YSc$_{3}$Ni$_{8}$ in P3m1, no. 156 by r²SCAN => mean Bader basin volume (Y) 14.1 Å³, mean Bader basin volume (Sc) 10.9 Å³, mean Bader basin volume (Ni) 15.0 Å³
In$_{3}$O$_{3}$N in Ima2, no. 46 by r²SCAN => mean Bader basin volume (In) 13.2 Å³, mean Bader basin volume (O) 14.1 Å³, mean Bader basin volume (N) 14.4 Å³
Sc$_{2}$Se in P-3m1, no. 164 by r²SCAN => mean Bader basin volume (Sc) 19.9 Å³, mean Bader basin volume (Se) 28.1 Å³
CsUTaO$_{6}$ in Imma, no. 74 by r²SCAN => mean Bader basin volume (Cs) 39.4 Å³, mean Bader basin volume (U) 14.2 Å³, mean Bader basin volume (Ta) 9.0 Å³, mean Bader basin volume (O) 15.8 Å³